When gaseous MoCl3Br (name: bromotrichloromolybdenum) is calculated with ωB97M-V without VV10//ωB97X-D3(BJ), the total dipole moment is 0.07 D.